Simulation summary

We ran transition-state theory on HSE06-D3(BJ)//r2SCAN+rVV10 on the reaction Mo(CO)6 → MoC6O6(NH2)* (in which the surface's Si-N bond parts, with what it took from the surface in brackets) at a full inhibitor layer of trichloro(propyl)silane (bound by Si(nPr)Cl3 + H* → SiC3H7Cl2* + HCl; 2.6 per nm²), less one molecule per cell, on a-Si$_3$N$_4$ surface bearing 4.3 NH$_2$ groups and 4.3 NH groups per nm² (in-plane cell area 1.16 nm², pressure of the gas 10 Pa) (remark: not checked against measurements; from a constrained structure, not a true saddle; its edge-sharing tetrahedra may be unusually reactive; one patch of a glass that a learned potential made; the product can fall back, so it assumes a further step that takes 1 s; the slab has a lower form; with estimated vibrations) and found that its base-10 logarithm of the per-site net rate in s⁻¹ at 150 °C, assuming no competing reactions is -18.6, its base-10 logarithm of the per-site net rate in s⁻¹ at 250 °C, assuming no competing reactions is -16.0 and its base-10 logarithm of the per-site net rate in s⁻¹ at 350 °C, assuming no competing reactions is -15.5.
When the reaction O-H* + AlMe2(OiPr) → O-AlMe(OiPr)* + CH4 (AlMe2(OiPr) = isopropoxodimethylaluminium) at a full inhibitor layer of acetic acid (bound by AcOH + OH* → C2H3O2* + H2O; 3.4 per nm²) on OH-terminated amorphous SiO$_2$ (4.1 OH nm⁻²) (in-plane cell area 1.45 nm², pressure of the gas 10 Pa) is calculated with transition-state theory on optB88-vdW//r2SCAN+rVV10 (remark: not checked against measurements; an unconfirmed saddle; one patch of a glass that a learned potential made; the separated products may be too high; the slab has a lower form; with estimated vibrations), the base-10 logarithm of the per-site net rate in s⁻¹ at 150 °C, assuming no competing reactions is 0.2, the base-10 logarithm of the per-site net rate in s⁻¹ at 250 °C, assuming no competing reactions is 0.5 and the base-10 logarithm of the per-site net rate in s⁻¹ at 350 °C, assuming no competing reactions is 0.0.
When the reaction Ru(tmm)(CO)3 → Ru(tmm)(CO)2* + CO* (Ru(tmm)(CO)3 = tricarbonyl(trimethylenemethane)ruthenium) at a full inhibitor layer of 3-hexyne (bound by hexyne → C6H9* + H*; 2.6 per nm²) on bare TiSi$_2$(001) in the C54 phase (in-plane cell area 1.57 nm², pressure of the gas 10 Pa) is calculated with transition-state theory on rev-vdW-DF2//r2SCAN+rVV10 (remark: not checked against measurements; an unconfirmed saddle; the product can fall back, so it assumes a further step that takes 1 s; the slab has a lower form; with estimated vibrations), the base-10 logarithm of the per-site net rate in s⁻¹ at 150 °C, assuming no competing reactions is -18.9, the base-10 logarithm of the per-site net rate in s⁻¹ at 250 °C, assuming no competing reactions is -18.2 and the base-10 logarithm of the per-site net rate in s⁻¹ at 350 °C, assuming no competing reactions is -17.7.
We ran transition-state theory on optB88-vdW//r2SCAN+rVV10 on the reaction Ti(NMe2)4 → C8H23N4Ti* + H* (by C-H scission; Ti(NMe2)4 = tetrakis(dimethylamido)titanium) at a full inhibitor layer of (dimethylamino)trimethylsilane (bound by SiMe3(NMe2) → SiC5H14N* + ½ H2; 1.9 per nm²), less one molecule per cell, on clean Ru(0001) surface (in-plane cell area 1.57 nm², pressure of the gas 10 Pa) (remark: not checked against measurements; an unconfirmed saddle; the inhibitors move aside, over an unknown barrier; with estimated vibrations) and found that its base-10 logarithm of the per-site net rate in s⁻¹ at 150 °C, assuming no competing reactions is 4.2, its base-10 logarithm of the per-site net rate in s⁻¹ at 250 °C, assuming no competing reactions is 4.2 and its base-10 logarithm of the per-site net rate in s⁻¹ at 350 °C, assuming no competing reactions is 4.1.
We ran transition-state theory on optB88-vdW//r2SCAN+rVV10 on the reaction O-[C3H9Si]* + MoO2Cl2 → O-MoO2Cl* + [C3H9Si]Cl at a full inhibitor layer of chlorotrimethylsilane (bound by SiMe3Cl + H* → SiC3H9* + HCl; 2.7 per nm²), less one molecule per cell, on OH-terminated amorphous Al$_2$O$_3$ (7.2 OH nm⁻²) (in-plane cell area 1.11 nm², pressure of the gas 10 Pa) (remark: not checked against measurements; one patch of a glass that a learned potential made; the slab has a lower form; with estimated vibrations) and found that its base-10 logarithm of the per-site net rate in s⁻¹ at 250 °C, assuming no competing reactions is -3.7, its base-10 logarithm of the per-site net rate in s⁻¹ at 400 °C, assuming no competing reactions is -3.3 and its base-10 logarithm of the per-site net rate in s⁻¹ at 550 °C, assuming no competing reactions is -3.0.
When the reaction SiH(NMe2)3 → Si(NMe2)3* + H* (SiH(NMe2)3 = tris(dimethylamino)silane) at a full inhibitor layer of (dimethylamino)trimethylsilane (bound by SiMe3(NMe2) → SiC5H14N* + ½ H2; 2.0 per nm²) on bare W(110) (1.48 nm² cell, gas at 10 Pa) is calculated with transition-state theory on rev-vdW-DF2//r2SCAN+rVV10 (remark: not checked against measurements; a product has no bond to the surface, and might desorb; from a constrained structure, not a true saddle; other bonds change too; with estimated vibrations), the base-10 logarithm of the per-site net rate in s⁻¹ at 150 °C, assuming no competing reactions is -18.7, the base-10 logarithm of the per-site net rate in s⁻¹ at 250 °C, assuming no competing reactions is -15.9 and the base-10 logarithm of the per-site net rate in s⁻¹ at 350 °C, assuming no competing reactions is -14.0.
We ran transition-state theory on optB88-vdW//r2SCAN+rVV10 on the reaction Ru(EtCp)2 → C14H17Ru* + H* (by C-H scission; Ru(EtCp)2 = bis(ethylcyclopentadienyl)ruthenium) at a full inhibitor layer of 3-hexyne (bound by hexyne → C6H9* + ½ H2; 2.7 per nm²) on clean Cu(111) surface (in-plane cell area 1.48 nm², pressure of the gas 10 Pa) (remark: not checked against measurements; an unconfirmed saddle; assumes that the H is carried off; the inhibitors move aside, over an unknown barrier; with estimated vibrations) and found that its base-10 logarithm of the per-site net rate in s⁻¹ at 150 °C, assuming no competing reactions is -11.9, its base-10 logarithm of the per-site net rate in s⁻¹ at 250 °C, assuming no competing reactions is -9.8 and its base-10 logarithm of the per-site net rate in s⁻¹ at 350 °C, assuming no competing reactions is -8.3.
We ran transition-state theory on r2SCAN+rVV10 on the reaction HfCl4 → HfCl3* + Cl* at a full inhibitor layer of iodoethane (bound by EtI → C2H5* + I*; 1.7 per nm²), less one molecule per cell, on OH-terminated amorphous HfO$_2$ (6.7 OH nm⁻²) (in-plane cell area 1.19 nm², pressure of the gas 10 Pa) (remark: not checked against measurements; one patch of a glass that a learned potential made; the product can fall back, so it assumes a further step that takes 1 s; with estimated vibrations) and found that its base-10 logarithm of the per-site net rate in s⁻¹ at 150 °C, assuming no competing reactions is -14.3, its base-10 logarithm of the per-site net rate in s⁻¹ at 250 °C, assuming no competing reactions is -11.4 and its base-10 logarithm of the per-site net rate in s⁻¹ at 350 °C, assuming no competing reactions is -9.5.
When the reaction [C5H7O2]* + Mo(MeCp)(CO)2(NO) → [C5H7O2]Mo(MeCp)(CO)(NO)* + CO (Mo(MeCp)(CO)2(NO) = dicarbonyl(methylcyclopentadienyl)(nitrosyl)molybdenum) at a full inhibitor layer of acetylacetone (enol) (bound by Hacac → C5H7O2* + ½ H2; 3.3 per nm²) on clean Mo(110) surface (in-plane cell area 1.54 nm², pressure of the gas 10 Pa) is calculated with transition-state theory on r2SCAN+rVV10 (remark: not checked against measurements; an unconfirmed saddle; with estimated vibrations), the base-10 logarithm of the per-site net rate in s⁻¹ at 150 °C, assuming no competing reactions is -27.7, the base-10 logarithm of the per-site net rate in s⁻¹ at 250 °C, assuming no competing reactions is -23.3 and the base-10 logarithm of the per-site net rate in s⁻¹ at 350 °C, assuming no competing reactions is -20.2.